2H-aluminum nitride, zinc replacing aluminum, charge 0, spin 1/2, about C3v symmetry, nucleus: N with 4 Al at 1.89 to 1.90 Å, 2.92 Å from the atom with the most spin, mean of 3 alike / r²SCAN on HSE06 geometries / ¹⁴N nuclear quadrupole coupling constant: 0.26 MHz / net unpaired spin inside the atomic Voronoi polyhedron: 0.046 electrons
α-gallium nitride, complex of calcium replacing gallium and arsenic replacing nitrogen, charge +2, spin 1/2, about C1 symmetry, nucleus: N with 1 As at 1.88 Å, 2 Ga at 1.95 to 1.96 Å and 1 Ca at 2.22 Å, 1.88 Å from the atom with the most spin / r²SCAN on HSE06 geometries / ¹⁴N nuclear quadrupole coupling constant: 3.86 MHz / net unpaired spin inside the atomic Voronoi polyhedron: 0.102 electrons
β-Si3N4 (space group P63/m), C on N's site next to Si on N's site, charge -1, spin 1/2, on the N site with 3 Si at a mean 1.73 Å and the N site with 3 Si at a mean 1.73 Å, about C1 symmetry, nucleus: N with 3 Si at 1.71 to 1.75 Å, 1.75 Å from the atom with the most spin / r²SCAN on HSE06 geometries (remark: this charge is never the stable one) / ¹⁴N nuclear quadrupole coupling constant: -1.94 MHz / net unpaired spin inside the atomic Voronoi polyhedron: 0.055 electrons